Simulation summary

LiNaSb₂Se₄ (space group Cm), (010) facet, 14.3 Å thick layer
functional: PBEsol
average nearest-neighbor distance ⟨d_NN⟩: 2.627 angstrom
distance between the top and bottom atomic planes of the slab: 11.99 angstrom
shortest interatomic distance: 2.496 angstrom